Calculated properties

The etch step (*O)SiF3 + H2(g) → *OH + SiHF3(g) (H2 breaking the last Si-O back bond; once the site has reacted with 1 HF) on α-quartz SiO$_2$(0001) with a geminal silanol density of 9.7 nm⁻² (1.44 nm² surface cell) was studied in r²SCAN+rVV10 (remark: not checked against measurements), where its E$_{ads}$ = E(surface + reactant) − E(surface) − E(reactant) equals -0.10 eV, its E$_{rxn}$ (non-interacting products minus non-interacting reactants) equals 1.15 eV, its reaction energy ΔE$_r$ (free reactants to adsorbed products, desorption excluded) equals 0.71 eV and its E$_{des}$ of the gaseous product equals 0.44 eV.
Within HSE06-D3(BJ)//r²SCAN+rVV10, the reaction SiCl2(g) + Cl* → SiCl3* (insertion in a surface bond) at a surface Si atom on Cl-covered Si(001)-2×1, strained by +1.5% in its plane (2.44 nm² cell) (remark: not checked against measurements) is found to have an adsorption energy before reaction, E(adsorbed) − E(separated) of -0.36 eV and an overall reaction energy, from the separated reactants to the product of -1.84 eV.